First-principles data

According to r2SCAN+D4, an ultrathin sheet of BiSbSeTe2 (C2/m) (2 layers thick) has an E_vac − E_CBM of 4.40 eV.
At the r2SCAN level, a neutral S vacancy in a sheet of ZrSnS2Se2 (36-atom cell) shows a work function φ of 5.51 eV.
According to r2SCAN, a neutral nitrogen interstitial (N_i) in HfSi5N8 (I-4) (28 atoms per supercell, pure elements as reference) (remark: doubtful: it includes the strain energy of another functional's geometry) has a formation enthalpy of 2.70 eV.
According to LDA, the (110) surface of zinc-blende SiGe (F-43m) (6.0 Å film, hydrogen-capped) has an E_vac − E_VBM of 4.52 eV.
At the optB86b-vdW level, a hydrogen dopant on an oxygen site (H_O) in α-quartz silica (1 out of 18) (remark: doubtful: it includes the strain energy of another functional's geometry) shows a substitution energy E_sub of 6.83 eV.
According to PBEsol, an antimony dopant on a sulfur site (Sb_S) (site 2 of 3) in ordered K1.5Na1.5BS3 (P-1) (1 out of 12) has an a of 6.849 Å, a unit-cell edge length b of 7.165 Å, a c-axis lattice parameter of 8.792 Å, a mean nearest-neighbor distance d_NN of the dopant site of 2.216 Å and a change in average atomic volume of 5.650 %.
According to PBE, HfZr4C2N3 (Cm) has an a of 5.675 Å, a unit-cell edge length b of 3.277 Å and a c-axis lattice parameter of 13.51 Å.
According to LDA, a nitrogen dopant on an oxygen site (N_O) (next to 3 Ta) in sodium zinc tantalum oxide (Na2ZnTaO4) (P-6m2) (dopant: N, 25%) has a density of states within about 0.4 eV of the Fermi energy of 0.079 states/eV per atom.
According to r2SCAN, Ge9Sn2Si (Cm) has a mean interatomic distance between silicon and its 4 nearest neighbouring atoms of 2.430 Å and a mean interatomic distance between tin and its 4 nearest neighbouring atoms of 2.606 Å.
At the PET-OMat-S (machine-learned potential) level, neutral antisite magnesium on the zinc sublattice (Mg_Zn) in magnesium zinc oxide (MgZn2O3) (P-3m1) (biaxially strained by +3% in the (0001) plane ({111} in cubic notation), cell of 24 atoms, elemental reference states) shows a formation enthalpy of -2.82 eV.
According to PBE, the (010) surface plane of Hf2ZrCN2 (Imm2) (6.9-Å-thick slab) has a surface energy per unit area of 1.52 J/m².
According to r2SCAN, titanium tungsten aluminum carbide (Ti3W3Al2C4) (P-3m1) has a density of states within about 0.4 eV of the Fermi energy of 0.402 states/eV per atom.
At the HSE06+D3(BJ) level, indium gallium aluminum phosphide (InGaAlP3) (P3m1) shows a calculated largest gap near E_F of 1.980 eV and a calculated energy gap between occupied and unoccupied states of 1.980 eV.
According to r2SCAN, an ultrathin sheet of gallium selenide (GaSe) has an E_vac − E_VBM of 6.04 eV.
According to r2SCAN, a gold dopant on a nickel site (Au_Ni) in nickel iron antimonide (NiFeSb) (R3m) (1 out of 8) has a calculated energy gap between occupied and unoccupied states of 0.000 eV.
According to PBEsol, the (010) surface plane of platinum palladium telluride (PtPdTe4) (C2/m) (4.0-Å-thick slab) has a mean nearest-neighbour (NN) spacing of 2.559 Å, a geometric slab thickness excluding atomic radii of 1.926 Å and a closest atom–atom distance of 2.543 Å.